Computed values

## Ni2FeAsO6 in R3, no. 146
r2SCAN+U results
distance to the convex hull: 53 meV per atom
mass per unit volume: 5.88 g/cc

## La2Pd4Ga3Sb in P-4m2, no. 115
r2SCAN meta-GGA results
electronic density of states at the Fermi level N(EF): 0.59 per eV per atom

## CaHgCdF6 in P4_2nm, no. 102
HSE06 hybrid DFT results
calculated VBM–CBM gap: 4.47 eV

## gamma-palladium chloride
r2SCAN+rVV10 results
pressure coefficient of the band gap dE_g/dP: -43.4 meV/GPa
calculated slope of Eg versus the natural logarithm of volume: 0.95 eV
calculated volume deformation potential of the minimum direct band gap: 0.43 eV
bulk modulus (K): 21.8 GPa

## FeRhAu in Cmcm, no. 63
r2SCAN meta-GGA results
C_abs/V of a small sphere in water (400–700 nm): 13 μm²/μm³
C_abs/V of a small sphere in water (700–1350 nm): 4.1 μm²/μm³

## La4Pd3Au in Pmm2, no. 25
r2SCAN meta-GGA results
gold 5d occupation number per atom: 9.5
occupied Au 5d band centre relative to EF: -5.25 eV

## Ti4CrCo10Ge5 in R-3m
r2SCAN meta-GGA results
titanium 3d occupation number per atom: 3.0
occupied Ti 3d band centre relative to EF: -2.70 eV
chromium 3d occupation number per atom: 5.1
occupied Cr 3d band centre relative to EF: -1.93 eV
cobalt 3d occupation number per atom: 7.9
occupied Co 3d band centre relative to EF: -2.29 eV

## RbLiCeBr6 in P-31c
r2SCAN+rVV10 results
distance to the convex hull: 32 meV per atom
cohesive energy Ec: 3.55 eV per atom
mass per unit volume: 3.66 g/cc

## Ba7Pd4Pt in Cm, no. 8
r2SCAN meta-GGA results
shear modulus μ: 10.5 GPa
Young's modulus E: 27.7 GPa
ν: 0.32
mass per unit volume: 5.97 g/cc
bulk modulus (K): 25.9 GPa
universal elastic anisotropy (AU): 0.84

## Na2PaSb2Se6 in C2/m, no. 12
r2SCAN+rVV10 results
shortest Sb–Se bond length: 2.83 Å
shortest Pa–Se bond length: 2.85 Å
shortest Na–Se bond length: 2.98 Å

## Tb6TcO12 in R-3, no. 148
r2SCAN meta-GGA results
net moment of the non-4f electrons: 1 μB per formula unit
magnetisation excluding the 4f contribution: 0.045 T

## ZrSnS4 in C2/m
r2SCAN + spin-orbit coupling results
magnitude of the valence-band spin splitting: 0.00 meV
α (VB spin splitting): 0.00 eV Å
spin-splitting energy ΔE (CB): 0.00 meV
CB spin-splitting coefficient α: 0.00 eV Å

## scheelite-type PWO
r2SCAN meta-GGA results
lead electric field gradient (Vzz): -3.77 ×10²¹ V/m²
EFG asymmetry parameter η at the Pb site: 0.00
tungsten electric field gradient (Vzz): 11.5 ×10²¹ V/m²
EFG asymmetry parameter η at the W site: 0.00
oxygen electric field gradient (Vzz): 2.25 ×10²¹ V/m²
EFG asymmetry parameter η at the O site: 0.98

## PtTi3Te6 in R-3
r2SCAN meta-GGA results
elastic constant C15: 8.2 GPa

## Y5Rh2Te2 in Cmce
r2SCAN+rVV10 results
shortest Y–Rh bond length: 2.87 Å
shortest Y–Te bond length: 3.20 Å

## Ba2GaAl4Si3 in P-4m2, no. 115
r2SCAN meta-GGA results
compression modulus: 60 GPa

## LaPdGa3 in Cmcm, no. 63
r2SCAN meta-GGA results
modulus of the palladium nuclear quadrupole coupling e²Qq/h: 83.3 MHz
max. NQR freq. (Pd): 24.9 MHz

## Ni12Cu3Zn in P4/mmm
r2SCAN meta-GGA results
magnetization M: 0.41 μB per atom

## MgRuPtSn in Pmmm, no. 47
r2SCAN meta-GGA results
partial DOS of Ru 4d states at EF per eV and Ru atom: 0.72
partial DOS of Pt 5d states at EF per eV and Pt atom: 0.11
partial DOS of Sn 5s states at EF per eV and Sn atom: 0.037
partial DOS of Sn 5p states at EF per eV and Sn atom: 0.21

## Ba2ScWO6 in R-3m, no. 166
r2SCAN+U results
avg. Bader charge (Ba): 1.58 e
avg. Bader charge (Sc): 2.09 e
avg. Bader charge (W): 2.85 e
avg. Bader charge (O): -1.35 e

## PdPt14Cu in Amm2, no. 38
r2SCAN meta-GGA results
shortest Pt–Cu bond length: 2.73 Å
Pt–Pt nearest-neighbor distance: 2.73 Å
shortest Pd–Cu bond length: 2.75 Å

## TlLa5S8 in I-4
r2SCAN meta-GGA results
pressure coefficient of the band gap dE_g/dP: -61.6 meV/GPa
calculated slope of Eg versus the natural logarithm of volume: 4.11 eV
calculated volume deformation potential of the minimum direct band gap: 2.82 eV
bulk modulus (K): 66.7 GPa

## BaAg7Zn5 in Imm2
r2SCAN meta-GGA results
formation energy: -0.10 eV per atom

## MgTi in Pmmn, no. 59
r2SCAN meta-GGA results
formation energy: 0.06 eV per atom